PtNiGeSi [#31], Ga_Pt, 1/8 substitution
functional: PBEsol
density of states within about 0.4 eV of the Fermi energy: 0.324 states/eV per atom

AuZr2 [I4/mmm]
functional: LDA
a-axis length: 3.246 Å
unit cell dimension c: 11.43 Å
crystal density: 10.47 g/cm^3
⟨dNN⟩: 2.932 Å
minimum distance between any two atoms: 2.932 Å
experimental value: a = 3.28, c = 11.6 Å (C11b)

In2AlN3 [#8]
functional: PET-OMat-S (machine-learned potential)
Voigt–Reuss–Hill shear modulus: 70.17 GPa
aggregate Young's modulus Y (VRH): 180.2 GPa
Poisson's ratio (Voigt–Reuss–Hill average): 0.284
calculated Vickers hardness (empirical relation): 10.60 GPa
longitudinal wave speed cL in a polycrystal: 6.285 km/s
S-wave velocity of the polycrystalline material: 3.454 km/s

InAlS3 [R3c], neutral H interstitial, 30-atom cell, from the pure elements
functional: rSCAN
remark: doubtful: it includes the strain energy of another functional's geometry
E_form: 1.69 eV

ordered KCd0.5Zn0.5Bi [#187], (11-20) slab, film thickness 4.8 Å
functional: r2SCAN
CBM depth below vacuum: 2.41 eV

CdBiGaS4 [#5]
functional: SevenNet-0 (machine-learned potential)
volume: 27.1 A^3/atom

HfZrN2 [P-6m2], (11-20) surface, 7.9 Å film
functional: PBEsol
density of states within about 0.2 eV of the Fermi energy: 0.536 states/eV per atom

VW2Si6 [Immm], (001) surface, 4.8 Å film
functional: PBEsol
density of states within about 0.2 eV of the Fermi energy: 0.933 states/eV per atom

Ti2N2ClBr [Pmm2], sheet, 2 layers
functional: PBE+D3(BJ)
⟨dNN⟩: 2.174 Å
thickness between the outermost atoms: 13.40 Å
average interlayer distance d: 8.052 Å

Si5C [#44], (100) slab, film thickness 7.1 Å
functional: PBEsol
E_vac − EF: 4.94 eV

beta-HfNI, Zr_Hf, 1/8 substitution
functional: PBE+D3(BJ)
energy of substitution: 0.05 eV

Al2B3N5 [#160], Si_B (site 1 of 3), 1/12 substitution
functional: PBEsol
energy of substitution: 1.39 eV